DFT results

MACE-MPA-0 (machine-learned potential) gives HfO2 (Pca21) an E − E_fluorite of -48.26 meV atom⁻¹.